Simulation summary

amorphous Al2O3 with 7.2 OH per nm², reaction butanal → C4H7O* + H* (as an enolate), 1.11 nm² cell by r2SCAN+rVV10 (remark: not checked against measurements; one patch of a glass that a learned potential made; the slab has a lower form) → energy change from isolated reactants to adsorbed products, surface annealed -0.52 eV
c-diindium trioxide, point defect $\mathrm{Pt_{i}}$ by r2SCAN with HSE06 band edges (remark: a further charge may be stable; a lower state may be missing) → upper limit of the stable charge-state range 4 e, q$_{min}$ (lowest stable charge state) 0.00 e
ruthenium monosilicide (RuSi) in No. 221, point defect $\mathrm{Ru_{Si}}$ by RPBE + dilute-defect thermodynamics (remark: not checked against measurements) → Arrhenius formation energy at 300 °C at exact stoichiometry 4.12 eV, apparent defect formation energy at 300 °C, 0.2 at.% excess Ru 2.80 eV, apparent defect formation energy at 300 °C, 0.2 at.% excess Si 5.44 eV
CH$_3$CH$_2$CH$_2$CH$_3$ adsorbed on the Ir(111) surface by detailed balance with unit sticking on optB88-vdW//rev-vdW-DF2 (remark: the same calculation in rev-vdW-DF2 missed its lab check on binding energies) → log10(k$_d$/s⁻¹) for desorption at 200 °C 9.4, log10(k$_d$/s⁻¹) for desorption at 300 °C 10.5, log10(k$_d$/s⁻¹) for desorption at 400 °C 11.2
gaseous Nb(OEt)5, name: pentaethoxoniobium by ωB97M-V//ωB97X-D3(BJ) → O 2p contribution to the orbital from which the electron is removed in vertical ionisation 77 %, H 1s contribution to the orbital from which the electron is removed in vertical ionisation 10 %, C 2p contribution to the orbital from which the electron is removed in vertical ionisation 10 %, RMS radius of the orbital vacated by vertical ionization 2.0 Å
amorphous In-Ga-Zn oxide (In:Ga:Zn = 5:1:6), Ga atom (bonded to 4 O at 1.81 to 1.88 Å), defect-free, quenched sample 2 by HSE06 on r2SCAN geometries (remark: such values missed their lab check; a learned potential made the glass) → ⁷¹Ga quadrupolar coupling constant C_Q -23.9 MHz
cobalt metal (Co) in No. 225, isolated [100] wire in vacuum, 0.59 nm in diameter,, 9 atoms per repeat, 300 K, current along the wire, by projection on atomic spheres by PBEsol (remark: a lower magnetic state may have been missed) → ballistic conductance projected onto the under-coordinated atoms, normalised to the total 87.0 %
amorphous SiO2 with 4.1 OH per nm², reaction O-[C5H13O2Si]* + HfCp(NMe2)3 → O-Hf(C5H5)(NMe2)2* + [C5H13O2Si]NMe2 (HfCp(NMe2)3 = (cyclopentadienyl)tris(dimethylamido)hafnium) at a full inhibitor layer of trimethoxy(propyl)silane (bound by Si(nPr)(OMe)3 + H* → SiC5H13O2* + CH4O; 2.8 per nm²), 1.45 nm² cell, gas at 10 Pa by transition-state theory on ωB97M-V//r2SCAN+rVV10 (remark: not checked against measurements; from a constrained structure, not a true saddle; one patch of a glass that a learned potential made; the final products' energy is unknown; the slab has a lower form; with estimated vibrations) → log₁₀ of the net reaction rate per surface site (s⁻¹) at 150 °C, side reactions ignored -43.1, log₁₀ of the net reaction rate per surface site (s⁻¹) at 250 °C, side reactions ignored -35.8, log₁₀ of the net reaction rate per surface site (s⁻¹) at 350 °C, side reactions ignored -30.9